formula, symmetry, system, method, site spin magnetisation (Voronoi-cell integration) [electrons]
diamond cubic Si, Fd-3m, "H at an interstitial site complexed with Fe at an interstitial site, charge 0, spin 3/2, about Cs symmetry, nucleus: Si with 1 H at 1.58 Å, 3 Si at 2.32 to 2.39 Å and 1 Fe at 2.39 Å, 2.39 Å from the atom with the most spin", DD-PBE0 on HSE06 geometries, 0.035